{"compound": "reaction MoO2Br2(g) + 2/9 (CH3)3CNH2(g) → Mo(s) + 8/9 CO2(g) + 1/9 N2(g) + 2 HBr(g) + 2/9 H2O(g)", "method": "CCSD(T) with measured sublimation enthalpies", "reaction enthalpy at 298 K [eV]": 0.66}
{"compound": "the reaction Rh(cod)Cp(g) + 69/4 O2(g) → Rh(s) + 13 CO2(g) + 17/2 H2O(g)", "system": "cod: 1,5-cyclooctadiene", "method": "ωB97M-V with measured sublimation enthalpies", "remark": "this method missed its lab check", "reaction enthalpy at 298 K [eV]": -75.16}
{"compound": "reaction Ru(C6H6)(chd)(g) + 5 H2(g) → Ru(s) + 6 C2H4(g)", "system": "chd: 1,3-cyclohexadiene", "method": "CCSD(T) with measured sublimation enthalpies", "reaction enthalpy at 298 K [eV]": 0.57}
{"compound": "the reaction 1/2 [NiCl2]2(g) + 5/4 Si2H6(g) → NiSi2(s) + 1/2 SiCl4(g) + 15/4 H2(g)", "method": "ωB97M-V with measured sublimation enthalpies and rev-vdW-DF2's formation energy of the solid", "remark": "this method missed its lab check", "reaction enthalpy at 298 K [eV]": -3.76}
{"compound": "reaction 1/2 [IrCl3]2(g) + 3/2 SiH(CH3)3(g) → Ir(s) + 3/2 SiCl(CH3)3(g) + 3/2 HCl(g)", "method": "ωB97M-V with measured sublimation enthalpies", "remark": "this method missed its lab check", "reaction enthalpy at 298 K [eV]": -4.08}